Calculated properties

With AM05, we obtain for the (100) AlAg2 surface (P4/nmm, no. 129) (10.0 Å thick film) a work function of 3.94 eV.

Calculations on the (100) Al2Nb3 surface (P4/mbm, no. 127) (10.4 Å thick film) with HSE06 yield a work function of 4.17 eV.